Simulation summary

Crystal & Symmetry & Case & Functional & Remark & Conduction band minimum below the vacuum level [eV] & measured \\
\hline
Li$_2$ClF(110) surface & P4/mmm, No. 123 & 4.8 Å film & HSE06@PBE & doubtful: the cells may differ in a second way, such as a distortion that only some of them made, so their differences needn't come from the stated change & 1.15 & - \\
TaNbO$_5$(010) surface & P2$_1$/m, No. 11 & 9.6 Å film & HSE06@PBE & - & 3.36 & - \\
CdZn2O3 & P3m1 & (11-20) surface, 6.7 Å film & DFT-PBE & - & 4.80 & - \\
HfZrP$_2$ICl & - & sheet & DFT-PBEsol & - & 4.52 & - \\
Ga$_2$TeSe & - & sheet & revPBE & - & 3.73 & - \\
tetragonal HfO$_2$(100) surface & - & 8.9 Å film & vdW-DF-cx & - & 1.70 & HfO2 (phase not stated): electron affinity 2.5 eV \\
KMo$_3$Te$_3$(0001) surface & P6$_3$/m, No. 176 & 9.1 Å film & DFT-PBEsol & - & 4.16 & - \\
CsBaI$_3$(010) surface & Pnma, No. 62 & 10.5 Å film & DFT-r2SCAN & - & 1.87 & - \\
Sr$_2$ZnWO$_6$(010) surface & P2$_1$/c, No. 14 & 11.2 Å film & DFT-PBE & - & 3.80 & - \\
Na5Cl4Br & R-3m & (11-20) surface, 6.0 Å film & DFT-PBEsol & - & 2.05 & - \\
α-PtO2 & P-3m1 & sheet, 1 layer & rev-vdW-DF2 & - & 5.58 & - \\
Hf$_3$ZrSe$_6$S$_2$ & - & sheet & DFT-PBEsol & - & 5.16 & - \\
BaSnPCl & R3m, No. 160 & sheet, 1 layer & LAK & doubtful & 3.36 & - \\
CdO(110) surface & F-43m, No. 216 & 7.3 Å film & DFT-PBEsol & - & 5.11 & - \\
HfSiC$_2$(11-20) surface & R3m, No. 160 & 4.9 Å film & DFT-PBEsol & - & 3.70 & - \\
LiAgTa$_2$Te$_6$(010) surface & C2/m, No. 12 & 5.5 Å film & DFT-PBEsol & - & 4.78 & - \\
SiGe(11-20) surface & P3m1, No. 156 & 4.0 Å film, hydrogen-capped & DFT (LDA) & - & 3.10 & - \\
TiSnS$_4$(110) surface & Imma, No. 74 & 7.5 Å film & revTPSS & - & 5.42 & - \\
ScZn2Te3H & P-6m2 & (11-20) surface, 3.9 Å film & DFT-r2SCAN & - & 4.74 & - \\
SnGeSi$_4$(100) surface & Imm2, No. 44 & 8.1 Å film, hydrogen-capped & HSE06@PBE & - & 3.24 & - \\
Zr$_2$SSe$_3$ & Cm, No. 8 & sheet, 1 layer & DFT (LDA) & - & 5.45 & - \\
GeS & - & sheet & MS2 & - & 3.36 & - \\
GaAl$_3$As$_3$Bi(11-20) surface & R3m, No. 160 & 10.3 Å film & DFT-PBEsol & - & 4.42 & - \\
rock-salt SrS & Fm-3m & (001) surface, 12.1 Å film & DFT (LDA) & - & 2.05 & - \\